[rev-vdW-DF2//r2SCAN+rVV10] bare TiN(100) surface, reaction [C4H9S]* + ZnEt2 → Et* + [C4H9S]ZnEt (ZnEt2 = diethylzinc) at a full inhibitor layer of butanethiol (bound by BuSH → C4H9S* + ½ H2; 5.6 per nm²), 1.78 nm² cell (remark: not checked against measurements; in the adsorbed product the ligand only bridges to the surface; the reference layer relaxed to a lower form): E(adsorbed products) − E(separated reactants) = 1.52 eV
[transition-state theory on r2SCAN+rVV10] a-SiO2 slab with 4.1 surface OH per nm², reaction Ru(tmm)(CO)3 → Ru(tmm)(CO)2* + CO (Ru(tmm)(CO)3 = tricarbonyl(trimethylenemethane)ruthenium) at a full inhibitor layer of (dimethylamino)dimethyl(3,3,3-trifluoropropyl)silane (bound by SiMe2(C2H4CF3)(NMe2) + H* → SiC5H10F3* + C2H7N; 2.1 per nm²), less one molecule per cell,, 1.45 nm² cell, gas at 10 Pa (remark: not checked against measurements; one patch of a glass that a learned potential made; the slab has a lower form; with estimated vibrations): base-10 logarithm of the per-site net rate in s⁻¹ at 150 °C, assuming no competing reactions = -16.0, base-10 logarithm of the per-site net rate in s⁻¹ at 250 °C, assuming no competing reactions = -13.2, base-10 logarithm of the per-site net rate in s⁻¹ at 350 °C, assuming no competing reactions = -11.4
[rev-vdW-DF2//r2SCAN+rVV10] HfO2 (amorphous, bare surface), bis(ethylbenzene)molybdenum adsorbed, 1.19 nm² cell (remark: this method missed its lab check on desorption; crowded by its periodic images; one patch of a glass that a learned potential made): molecular adsorption energy, E(surface + molecule) − E(surface) − E(molecule) = -1.29 eV
[optB88-vdW//r2SCAN+rVV10] (2×1)-O/W(110) with 1/2 ML of O at 3-fold sites, reaction Ru(tmm)(CO)3 → Ru(CO)3* + tmm* (Ru(tmm)(CO)3 = tricarbonyl(trimethylenemethane)ruthenium), 1.13 nm² cell (remark: not checked against measurements): reaction energy to the adsorbed products relative to the separated reactants (annealed surface) = -1.99 eV